- Ni₇SiAs₂ [No. 139]: DFT-r2SCAN mass density 8.093 g/cm3, avg. NN distance rNN 2.370 Å, cell parameter a 3.582 Å, c-axis lattice parameter 18.84 Å, mean bond length between the Si site and its 12 nearest neighbours 2.468 Å
- Hf2Zr2NbN5 [R-3m]: DFT-r2SCAN mass density 10.04 g/cm3, avg. NN distance rNN 2.244 Å, cell parameter a 3.201 Å, c-axis lattice parameter 39.29 Å, mean bond length between the Zr site and its 6 nearest neighbours 2.297 Å
- SnCd₄S₂Te₃ [No. 107]: DFT-r2SCAN mass density 6.440 g/cm3, avg. NN distance rNN 2.746 Å, cell parameter a 4.246 Å, c-axis lattice parameter 29.05 Å, mean distance between the Cd site and its first-shell neighbors 2.957 Å
- intermetallic HfAlGa₂ [No. 123]: DFT-PBEsol mass density 8.561 g/cm3, avg. NN distance rNN 2.856 Å, cell parameter a 4.104 Å, c-axis lattice parameter 3.972 Å, mean bond length between the Al site and its 12 nearest neighbours 2.871 Å
- Ca2LaRuO6 [C2/m]: DFT-HSE06 mass density 4.999 g/cm3, avg. NN distance rNN 2.073 Å, cell parameter a 9.801 Å, b lattice parameter 5.822 Å, c-axis lattice parameter 5.760 Å, angle between the a and c axes of the conventional cell 122.7 degrees
- intermetallic NbCu₇ [No. 225]: DFT-PBEsol mass density 9.022 g/cm3, avg. NN distance rNN 2.596 Å, cell parameter a 7.343 Å, mean bond length between the Cu site and its 12 nearest neighbours 2.596 Å
- BaBi2Se6 [P-31m]: DFT-r2SCAN mass density 5.725 g/cm3, avg. NN distance rNN 2.731 Å, cell parameter a 7.597 Å, c-axis lattice parameter 5.972 Å, mean bond length between the Se site and its 2 nearest neighbours 2.752 Å
- GdCuF6 [R-3m]: DFT-PBEsol mass density 6.244 g/cm3, avg. NN distance rNN 1.956 Å, cell parameter a 6.817 Å, c-axis lattice parameter 6.637 Å, mean bond length between the Gd site and its 12 nearest neighbours 2.527 Å
- intermetallic RhNi₃Al₄ [No. 123]: DFT-r2SCAN mass density 6.603 g/cm3, avg. NN distance rNN 2.489 Å, cell parameter a 5.789 Å, c-axis lattice parameter 2.903 Å, mean bond length between the Rh site and its 8 nearest neighbours 2.551 Å
- intermetallic Lu₃Al₇ [No. 65]: DFT-r2SCAN mass density 6.131 g/cm3, avg. NN distance rNN 2.873 Å, cell parameter a 4.172 Å, b lattice parameter 22.66 Å, c-axis lattice parameter 4.091 Å, mean bond length between the Al site and its 12 nearest neighbours 3.008 Å
- Bi₂S₃ (bismuth sulfide) [No. 159]: DFT-r2SCAN mass density 6.390 g/cm3, avg. NN distance rNN 2.570 Å, cell parameter a 9.300 Å, c-axis lattice parameter 7.134 Å, mean bond length between the S site and its 3 nearest neighbours 2.753 Å [expt.: Bi2S3 (orthorhombic, Pnma): density = 6.81 g/cm³]
- intermetallic WCrOs [No. 74]: DFT-r2SCAN mass density 16.83 g/cm3, avg. NN distance rNN 2.537 Å, cell parameter a 4.777 Å, b lattice parameter 5.154 Å, c-axis lattice parameter 6.828 Å, mean bond length between the Os site and its 6 nearest neighbours 2.492 Å
- SrHfS₃ (strontium hafnium sulfide) [No. 63]: DFT-r2SCAN mass density 5.129 g/cm3, avg. NN distance rNN 2.615 Å, cell parameter a 9.703 Å, b lattice parameter 9.788 Å, c-axis lattice parameter 9.880 Å, mean bond length between the S site and its 2 nearest neighbours 2.516 Å
- Ni3PdRu4Bi8 [P-3m1]: DFT-r2SCAN mass density 11.92 g/cm3, avg. NN distance rNN 2.742 Å, cell parameter a 8.261 Å, c-axis lattice parameter 5.557 Å, mean bond length between the Ru site and its 8 nearest neighbours 2.765 Å
- intermetallic Zr₂Ta₂NbRu [No. 12]: DFT-r2SCAN mass density 10.60 g/cm3, avg. NN distance rNN 2.821 Å, cell parameter a 9.117 Å, b lattice parameter 5.620 Å, c-axis lattice parameter 5.344 Å, angle between the a and c axes of the conventional cell 122.3 degrees
- Pb₄CdS₄Te [No. 87]: DFT-r2SCAN mass density 7.318 g/cm3, avg. NN distance rNN 2.821 Å, cell parameter a 9.531 Å, c-axis lattice parameter 5.980 Å, mean bond length between the Cd site and its 6 nearest neighbours 2.879 Å
- L12 Fe₃Al: DFT-PBEsol mass density 6.925 g/cm3, avg. NN distance rNN 2.545 Å, cell parameter a 3.600 Å, mean bond length between the Fe site and its 12 nearest neighbours 2.545 Å [expt.: Fe3Al (DO3, Fm-3m): density = 6720 kg/m³ (nominal Fe3Al, alloy listed with about 2.5 wt% Cr and 1 wt% Nb)]
- IrRu7 [Fm-3m]: DFT-r2SCAN mass density 13.65 g/cm3, avg. NN distance rNN 2.685 Å, cell parameter a 7.593 Å, mean bond length between the Ru site and its 12 nearest neighbours 2.685 Å
- Mn3Ni2IrSi6 [C2/m]: DFT-r2SCAN mass density 8.027 g/cm3, avg. NN distance rNN 2.391 Å, cell parameter a 8.031 Å, b lattice parameter 5.538 Å, c-axis lattice parameter 6.217 Å, angle between the a and c axes of the conventional cell 105.8 degrees
- NaMgAsI₆ [No. 149]: DFT-PBEsol mass density 4.537 g/cm3, avg. NN distance rNN 2.898 Å, cell parameter a 7.299 Å, c-axis lattice parameter 7.010 Å, mean bond length between the As site and its 6 nearest neighbours 2.855 Å
- Sr₂Ni₄CuSb₃ (strontium nickel copper antimonide) [No. 115]: DFT-r2SCAN mass density 7.157 g/cm3, avg. NN distance rNN 2.686 Å, cell parameter a 4.387 Å, c-axis lattice parameter 10.11 Å, mean distance between the Ni site and its first-shell neighbors 2.530 Å
- intermetallic MnFe₃Ga₄ [No. 146]: DFT-PBEsol mass density 8.209 g/cm3, avg. NN distance rNN 2.394 Å, cell parameter a 6.604 Å, c-axis lattice parameter 8.056 Å, mean bond length between the Ga site and its 13 nearest neighbours 2.677 Å
- pyrite PdSe₂, uniaxial [010] strain of -1%: DFT-PBEsol mass density 7.545 g/cm3, avg. NN distance rNN 2.482 Å, shortest Pd–neighbor distance in the first coordination shell 2.553 Å, longest Pd bond length in the first coordination shell 2.584 Å, average transverse strain 0.453 % [expt.: unstrained PdSe2 (distorted pyrite-type orthorhombic, Pbca): density = 6.77 g/cm³]
- AlSBr [R3m]: HSE06+D3 mass density 3.032 g/cm3, avg. NN distance rNN 2.256 Å, cell parameter a 3.664 Å, c-axis lattice parameter 19.63 Å, shortest distance between aluminum and a neighbouring atom 2.227 Å
- TaMo3Ni2Co2 [Fmm2]: DFT-r2SCAN mass density 11.20 g/cm3, avg. NN distance rNN 2.592 Å, cell parameter a 5.287 Å, b lattice parameter 7.472 Å, c-axis lattice parameter 10.57 Å, mean bond length between the Ni site and its 12 nearest neighbours 2.650 Å
- PtPdSe₃S [No. 1]: r2SCAN+D3(BJ) mass density 7.304 g/cm3, avg. NN distance rNN 2.445 Å, cell parameter a 6.023 Å, b lattice parameter 7.277 Å, c-axis lattice parameter 7.280 Å
- ZrAgZn [P-62m]: DFT-r2SCAN mass density 8.021 g/cm3, avg. NN distance rNN 2.690 Å, cell parameter a 6.674 Å, c-axis lattice parameter 4.259 Å, mean bond length between the Zn site and its 12 nearest neighbours 2.934 Å
- MgCdCo₂O₄ (magnesium cadmium cobalt oxide) [No. 65]: DFT-r2SCAN mass density 6.365 g/cm3, mean bond length between the Co site and its 6 nearest neighbours 2.187 Å
- BaSeBr [No. 71]: DFT-HSE06 mass density 4.414 g/cm3, avg. NN distance rNN 2.982 Å, cell parameter a 4.638 Å, b lattice parameter 6.218 Å, c-axis lattice parameter 15.46 Å, mean distance between the Se site and its first-shell neighbors 2.389 Å
- Cd6TiO8 [Fm-3m]: DFT-HSE06 mass density 6.954 g/cm3, avg. NN distance rNN 2.172 Å, cell parameter a 9.330 Å, mean bond length between the Cd site and its 6 nearest neighbours 2.349 Å
- intermetallic CsNaTlBi [No. 160]: DFT-r2SCAN mass density 5.716 g/cm3, avg. NN distance rNN 3.355 Å, cell parameter a 5.306 Å, c-axis lattice parameter 20.35 Å, mean bond length between the Na site and its 6 nearest neighbours 3.269 Å
- Cs2LiLuI6 [P4/mmm], P4/mmm order with 67% unlike pairs: DFT-HSE06 mass density 4.613 g/cm3, avg. NN distance rNN 3.217 Å